Calculations on an O vacancy near the interface of amorphous ZrO2 on amorphous SiO2 (5.6 Å into the amorphous SiO2 from interface 2, at a site bonded to 2 Si) with TASK (remark: one site in one model; a metastable level in HSE06; includes a wider rearrangement of the stack; the same calculation in HSE06 missed its lab check) yield a transition level above valence band of amorphous ZrO2 (+1/0) of 2.18 eV.